DFT results

| Formula | Symmetry | Case | Method | Remark | Result |
|---|---|---|---|---|---|
| NbMoSe4 | - | neutral Nb vacancy in a sheet, 36-atom cell | rMS-RPBEl | - | work function 5.12 eV |
| Al₃AsGa₃P₅ | P2 | Zn dopant on an Al site (Zn_Al) (next to 1 As and 3 P), sublattice concentration 1/6 | DFT (r2SCAN) | - | lattice constant a 5.464 Å; lattice constant b 5.480 Å; lattice constant c 8.742 Å; mean distance from the doped site to its 4 nearest neighbours 2.383 Å; change in volume per atom -0.286 % |
| AsCdSbSn | Cc | (010) face, slab thickness = 13.4 Å | r2SCAN+D3(BJ)-ATM | - | surface energy 0.58 J/m2 |
| N₂Se₂Sr₅ | C2/m | - | PET-MAD-S 1.6 (machine-learned potential) | - | elastic Debye temperature 266.1 K |
| Br₄Cs₃Rb | Cmmm | Cl dopant on a Br site (Cl_Br) (next to 5 Cs and 1 Rb), sublattice concentration 1/16 | DFT (LDA) | - | calculated widest gap near the Fermi level 3.985 eV; calculated gap between filled and empty levels 3.985 eV |
| Cl₂Lu₂Sn | P3̄m1 | nanosheet, 1L | HSE06+D3(BJ) | doubtful: it includes the strain energy of another functional's geometry | formation energy -1.51 eV/atom |
| BaPdZn₂ | Cmcm | Ag dopant on a Pd site (Ag_Pd), sublattice concentration 1/8 | DFT (r2SCAN) | - | lattice constant a 4.201 Å; lattice constant b 11.63 Å; lattice constant c 7.731 Å; mean distance from the doped site to its 6 nearest neighbours 2.667 Å; change in volume per atom 0.793 % |
| Al₅As₄In₂P₃ | R3m | Si dopant on a P site (Si_P) (next to 4 Al), sublattice concentration 1/9 | AM05 | doubtful: it includes the strain energy of another functional's geometry | substitution energy 2.29 eV |
| Pb₄SSe₄Sr | Immm | - | DFT (r2SCAN) | - | hole mass (harmonic mean over directions) 0.201 m_e; energy of mixing from SrPb4Se5 and SrPb4S5 in the Immm structure 2.069 meV/atom |
| AgAuLa₂Si₂ | C2/m | - | DFT (r2SCAN) | - | formation energy -0.78 eV/atom |
| CuPt2NiAl4 | Pmmm | - | hybrid DFT (HSE06) | - | density of states within about 0.4 eV of the Fermi level 0.262 states/eV per atom; highest zone-centre vibration of the computed cell 361.8 cm⁻¹; energy of mixing from Pt3NiAl4 and Cu3NiAl4 in the P4/mmm structure -15.60 meV/atom |
| Pt₃W | P6₃/mmc | Mo dopant on a W site (Mo_W), sublattice concentration 1/6 | r2SCAN+SOC | - | density of states within about 0.4 eV of the Fermi level 0.611 states/eV per atom |